Simulation summary

| Compound | Space group | Functional | Result |
|---|---|---|---|
| rhombohedral B1 Cl12 Sc7 | R3, #146 | r2SCAN meta-GGA | electron effective mass 4.00 electron masses |
| tetragonal Ca1 Ra1 Si1 | P4/nmm, #129 | r2SCAN meta-GGA | volume 35.4 Å³ per atom |